DFT results

monoclinic KCaBrI2 (010) in P21/m, film 9.2 angstroms in thickness / HISS+SOC / computed band gap: 4.94 eV
monoclinic Y2Sc3InN6 in P2/m, neutral nitrogen vacancy (next to 1 In, 3 Sc and 2 Y), 24-atom simulation cell, with respect to the elemental phases / BLYP (remark: doubtful: it includes the strain energy of another functional's geometry) / formation energy: 3.05 eV